Crystal; Space group; Functional; Remark; Alloy formation enthalpy from the Pm-3m parent compounds Co4C and Ir4C [meV per atom]
tetragonal Ir2Co2C; P4/mmm; PW91; doubtful: it includes the strain energy of another functional's geometry; -44.96
Co3IrC; Pm-3m; PET-OMat-S (machine-learned potential); doubtful: the cell and its end members may not have kept one structure; -28.95